DFT results

Calculations on a substitutional aluminum impurity at the germanium site in Ge3N4 [I-43d, #220] (1 out of 12) with DFT (PBEsol) yield a total spin moment per cell of 1 μ_B and a largest local magnetic moment (spin contribution) of 0.062 μ_B.

Calculations on neutral interstitial hydrogen in rutile MnF2 (24-atom simulation cell) with r²SCAN+rVV10 (remark: doubtful: the cell's symmetry or starting geometry may have kept it from a lower structure) yield a total spin moment per cell of 0.035 μ_B.

With DFT (PBE), we obtain for a substitutional iron impurity at the tin site in malayaite (CaSnSiO5) (1 out of 4) a total spin moment per cell of 4 μ_B and a largest local magnetic moment (spin contribution) of 3.132 μ_B.

Calculations on a substitutional phosphorus impurity at the oxygen site (next to 2 Cd and 4 Mg) in Mg2CdZnO4 [P4/mmm, #123] (1 out of 16) with PBE+D3(BJ) (remark: doubtful) yield a total spin moment per cell of 0.259 μ_B and a largest local magnetic moment (spin contribution) of 0.071 μ_B.